First-principles data

We ran revTPSS on Sr3InO (space group Pm-3m) (+1% biaxial strain in the (001) plane) and found that its density of states within about 0.2 eV of the Fermi level is 0.914 states/eV per atom, its energy relative to the unstrained cell is 0.300 meV/atom and its mean in-plane stress, positive in tension is 0.302 GPa. When tetragonal Ir2CoGa (space group P4/mmm) is calculated with r²SCAN (remark: not the ground state), the density of states within about 0.2 eV of the Fermi level is 0.502 states/eV per atom, the mean Fermi velocity is 4.246 10⁵ m/s, the spin polarisation near the Fermi level is -53.46 % and the largest spin moment on one atom is 2.362 μB. When RhPt3 (space group Pm-3m) is calculated with PBEsol, the density of states within about 0.2 eV of the Fermi level is 1.765 states/eV per atom, the mean Fermi velocity is 3.561 10⁵ m/s, the Drude plasma energy (mean over directions) is 8.362 eV and the resistivity times mean free path, ρλ (mean over directions) is 3.479 10⁻¹⁶ Ω m². Experimentally, FePd3 (Cu3Au type, Pm-3m) at ambient pressure has an ordered moment of 2.73 μB (for Fe, 300 K, neutron diffraction and magnetization). When L12 FePd3 (space group Pm-3m) (under an applied pressure of 10 GPa) is calculated with WC, the density of states within about 0.2 eV of the Fermi level is 0.929 states/eV per atom, the mean Fermi velocity is 2.979 10⁵ m/s, the spin polarisation near the Fermi level is -49.18 % and the largest spin moment on one atom is 3.277 μB.